Formula	Symmetry	Case	Method	Result
In2V3Cl8	C2/m	-	r2SCAN+rVV10	density ρ 3.25 g/cc; energy relative to competing phases 46 meV/atom; E_coh 3.84 eV per atom
TaW8Pt	#129	-	r²SCAN	density ρ 19.10 g/cc; energy relative to competing phases 24 meV/atom; E_coh 7.86 eV per atom; DOS at the Fermi level 0.43 per eV per atom
GdIn7TeSe19	#4	-	r2SCAN+rVV10	density ρ 5.28 g/cc; energy relative to competing phases 93 meV/atom; E_coh 3.27 eV per atom
Cu16CdZn7Si7PoTe32	#8	-	HSEsol	density ρ 5.92 g/cc; energy relative to competing phases 24 meV/atom
Rb2CuGaF6	#225	treated as non-magnetic	r2SCAN+U	density ρ 4.83 g/cc
Ni2VRe2SbO14	#143	-	r2SCAN+U+rVV10	density ρ 5.81 g/cc; energy relative to competing phases 73 meV/atom
CsCu15Sn16	#164	-	r2SCAN+rVV10	density ρ 7.79 g/cc; energy relative to competing phases 35 meV/atom; E_coh 3.71 eV per atom; DOS at the Fermi level 0.32 per eV per atom
Ti2Ir3Al	#164	-	r²SCAN	density ρ 13.29 g/cc; energy relative to competing phases 106 meV/atom; E_coh 6.65 eV per atom; DOS at the Fermi level 0.66 per eV per atom
MgSeO3·3H2O	#198	-	GGA-PBEsol	density ρ 2.46 g/cc; energy relative to competing phases 62 meV/atom
Fe3Cd2B	#213	-	r²SCAN	density ρ 8.36 g/cc; energy relative to competing phases 386 meV/atom; E_coh 3.45 eV per atom; DOS at the Fermi level 0.37 per eV per atom
LaBiO2Te	#107	-	r2SCAN+rVV10	density ρ 8.02 g/cc; E_coh 5.14 eV per atom
Mg3WO6	R-3	-	r²SCAN	density ρ 5.38 g/cc; energy relative to competing phases 33 meV/atom; E_coh 5.76 eV per atom